DFT results

Within HSE06 ΔSCF on r2SCAN geometries, the nearest metal to an H on metal at an O vacancy holding one H (charge -1; with two electrons trapped on metals) in non-crystalline InGaZnO4 (remark: not checked against measurements; a learned potential made the glass; without the cell's charged background, about 0.2 eV higher per unit of positive charge; most sites may ionize in a larger cell; some sites include a lasting rearrangement of the glass; most sites are probably less stable than at charge +1) is found to have a lowest In 3d binding energy shift among 13 In sites with respect to the In average in the defect-free film of -0.54 eV, an Eb(In 3d, highest of 13 In sites) − Eb(In 3d, defect-free film mean) of 0.34 eV, a mean In 3d binding-energy shift of the 5 sites coordinated by 4 O and 1 H, referenced to the mean for In in the defect-free film of -0.15 eV and a mean In 3d binding-energy shift of the 6 sites coordinated by 5 O and 1 H, referenced to the mean for In in the defect-free film of -0.32 eV.